TaRhP (space group Pnma, No. 62) / HSE (remark: doubtful: it includes the strain energy of another functional's geometry) / ΔHf: -1.02 eV per atom
Sc4InGaN2 (space group P-6m2) / r²SCAN / density of states within about 0.4 eV of the Fermi energy: 0.473 states/eV per atom
ordered GaTe0.375S0.625 (space group P1, No. 1), phosphorus incorporated on the sulfur sublattice (P_S) (site 4 of 5), on 1 of 10 sublattice sites / rVV10 / substitution energy: 1.33 eV
TaNb14Rh (space group P4/mmm, No. 123), neutral niobium vacancy (V_Nb) (site 5 of 5), supercell size: 32 atoms / HISS / density of states within about 0.4 eV of the Fermi energy: 0.876 states/eV per atom
NiAs-type BaO (space group P63/mmc), (11-20) surface, 15.0 Å film / SCAN+rVV10 (remark: doubtful: it includes the strain energy of another functional's geometry) / surface energy per unit area: 0.83 J/m2
FeB-type YCu (space group Pnma, No. 62), neutral copper interstitial (Cu_i), 32-atom cell, Cu-rich growth conditions / PET-OMat-S (machine-learned potential) / defect formation energy: 0.93 eV
Cu2ZnSiS3Te (space group Cm, No. 8) / PET-OMAD-S+D3(BJ) (machine-learned potential) (remark: without LO-TO splitting) / maximum zone-center phonon frequency (no LO-TO splitting): 495 cm⁻¹
BaPtCu (space group P-6m2), Ga substituting for Pt, 1 in 8 / OFR2 / density of states within about 0.4 eV of the Fermi energy: 0.458 states/eV per atom
La2Rh2Ga (space group Cmce, No. 64), (110) facet, film thickness 5.1 Å / r2SCAN+SOC (remark: doubtful: it includes the strain energy of another functional's geometry) / surface energy per unit area: 1.07 J/m2
KRhSe2 (space group R3m, No. 160), (11-20) facet, film thickness 9.6 Å / HSE / electron affinity: 3.14 eV
LiBaBi (space group P4/nmm), (100) surface, 7.5 Å film / HISS / electron affinity: 2.08 eV
Pb2Ti4O9F2 (space group C2/m) / DFT-LDA / ΔHf: -3.16 eV per atom
Ti7VSi8 (space group Pmmm, No. 47) / r2SCAN+SOC / density of states within about 0.4 eV of the Fermi energy: 0.577 states/eV per atom
ZrNbFe3Co (space group R3m) / PET-OMat-S (machine-learned potential) (remark: not the ground state) / modulus of rigidity (Hill average): 61.03 GPa / VRH Young's modulus: 160.0 GPa / max. Γ phonon freq. (computed cell): 337.9 cm⁻¹ / ΔE_mix vs. F-43m ZrNbCo4 and F-43m ZrNbFe4: 2.571 meV per atom / Poisson's ratio (Hill): 0.311 / longitudinal acoustic velocity (polycrystalline average): 5.170 km s⁻¹
CsTiSe2 (space group C2/c, No. 15) / r²SCAN (remark: doubtful) / directionally averaged hole effective mass (harmonic mean): 4.037 mₑ
Cs2TlSb (space group Imm2, No. 44) / HLE16 / directionally averaged hole effective mass (harmonic mean): 0.990 mₑ
BaLa2O4 (space group Cmcm, No. 63), neutral barium interstitial (Ba_i), vs. pure elements, 28 atoms/cell / PET-OMat-S (machine-learned potential) / defect formation energy: 5.41 eV
CoCu2 (space group I4/mmm), (001) surface, 16.5 Å film / PET-OMat-S (machine-learned potential) / surface energy per unit area: 1.59 J/m2
CrClBr2 (space group C2/m, No. 12), two-dimensional structure, 1 layer thick / r2SCAN+rVV10 / ionization potential: 7.05 eV
ordered Hf2TiSi0.5Ge1.5 (space group Amm2, No. 38) / r²SCAN / calculated density: 9.906 g cm⁻³ / mean NN distance: 2.625 angstrom / lattice constant a: 3.738 angstrom / lattice parameter b: 9.742 angstrom / unit cell dimension c: 9.720 angstrom / average nearest-neighbor distance around Si (CN = 9): 2.704 angstrom
magnesium fluorozirconate (MgZrF6) (space group Fm-3m, No. 225), vanadium incorporated on the zirconium sublattice, on 1 of 4 sublattice sites / r²SCAN / total magnetization of the cell: 1 μ_B / largest on-site spin moment: 0.887 μ_B
Hf2Ta2V3C7 (space group R3m, No. 160) / r²SCAN / density of states within about 0.4 eV of the Fermi energy: 0.357 states/eV per atom
TiTaNb (space group I4mm, No. 107), (100) facet, film thickness 6.5 Å / r²SCAN (remark: doubtful: the cells may differ in a second way, such as a distortion that only some of them made, so their differences needn't come from the stated change) / mean NN distance: 2.757 angstrom / height difference between the highest and lowest nuclei in the film: 4.810 angstrom / smallest interatomic separation: 2.721 angstrom
Pt2ZnGe (space group P2_1/m, No. 11) / r²SCAN / density of states within about 0.4 eV of the Fermi energy: 0.272 states/eV per atom